DFT results

1. WFePb2O6 (Fm-3m, no. 225): PBEsol+SOC net moment 0.40 μB per atom
2. half-Heusler CoVSb, 2.5 GPa: PBEsol+SOC net moment 0.33 μB per atom [measured: CoVSb (C1_b half-Heusler, F-43m) at ambient pressure: saturation moment per atom 0.06 μB]
3. AlCoIrTi (F-43m, no. 216), 12 GPa: r²SCAN net moment 0.25 μB per atom
4. ZrVS3Te (P3m1, no. 156): rVV10 net moment 0.19 μB per atom
5. Y2VCu3 (R-3m): HSE12s net moment 0.72 μB per atom
6. FeCu4S4 (I-42m), +3% uniaxial strain along [001], other dimensions held: HSE net moment 0.44 μB per atom
7. rutile VO2 (P42/mnm, no. 136), 10 GPa: HSE net moment 0.33 μB per atom
8. Nb2Rh2BiSb (P-4m2): HISS net moment 0.33 μB per atom
9. Sn2FeMn (Fm-3m, no. 225): HSE net moment 1.79 μB per atom
10. NiAg (Pm-3m, no. 221): HSE net moment 0.11 μB per atom
11. La2Rh4CoNiB2 (I4/mmm): rev-vdW-DF2 net moment 0.05 μB per atom
12. InRh2Fe (P4/mmm, no. 123): r²SCAN net moment 1.18 μB per atom
13. Ru2MnNb (P4/mmm, no. 123): AM05 net moment 0.95 μB per atom
14. Al3CuTi2 (R-3m, no. 166): r²SCAN net moment 0.31 μB per atom
15. Fe2O5 (C2/m, no. 12), at the lattice parameters of Ru2O5: HSE03 net moment 1.14 μB per atom
16. Mg4Sc4CoNi (Cmmm): HSE net moment 0.20 μB per atom